CuGeSiP3 in Cm, -2.25% biaxial strain parallel to (100), zero out-of-plane strain by hybrid DFT (HSE06) → density of states within about 0.4 eV of the Fermi level 0.068 states/eV per atom
UPd2Pb2 in I4/mmm by DFT-PBEsol → density of states within about 0.4 eV of the Fermi level 1.881 states/eV per atom, largest spin moment on one atom 2.632 μB
PbSi7C3Ge5 in R3m, at a pressure of 8 GPa by GFN1-xTB (tight binding) → density of states within about 0.4 eV of the Fermi level 0.108 states/eV per atom
Ta4CoNi in Cccm by DFT-PBEsol → density of states within about 0.4 eV of the Fermi level 0.900 states/eV per atom, energy relative to the Cmme order -2.516 meV/atom
CoPt6Pd5 in Cmmm by DFT-PBEsol → density of states within about 0.4 eV of the Fermi level 1.407 states/eV per atom, spin polarisation near the Fermi level -19.74 %, largest spin moment on one atom 2.101 μB
Nb3VO8 in Pmmm, ε_[100] = -1.6%, uniaxial by DFT (r2SCAN) → density of states within about 0.4 eV of the Fermi level 0.385 states/eV per atom, spin polarisation near the Fermi level 43.85 %, largest spin moment on one atom 1.967 μB, energy relative to the unstrained cell 2.402 meV/atom, uniaxial stress, positive in tension -3.810 GPa
Pb5SnSe4Te2 in Pm by DFT-PBEsol → density of states within about 0.4 eV of the Fermi level 0.266 states/eV per atom
NbVZr2Ti4As4 in Amm2 by DFT-PBEsol → density of states within about 0.4 eV of the Fermi level 0.758 states/eV per atom, spin polarisation near the Fermi level 10.24 %, largest spin moment on one atom 1.127 μB